Task: estimate the rev-vdW-DF2//r2SCAN+rVV10 result for the ligand transfer F* + CCl4 → Cl* + CFCl3, which hands Cl to a top Si atom (originally bonded to 3 O and 1 F) on α-cristobalite SiO2(101) at a surface fluorine density of 4.9 nm⁻² (1.63 nm² cell) (remark: r2SCAN+rVV10 missed its lab check on barriers; the saddle may be that of another motion).
Answer: forward activation barrier starting from the adsorbed reactant 2.20 eV, E_TS relative to the separated reactants 1.91 eV, reverse activation barrier relative to the adsorbed products 1.88 eV and overall barrier height with desorption, max(E_j − E_i) for state j after state i 2.20 eV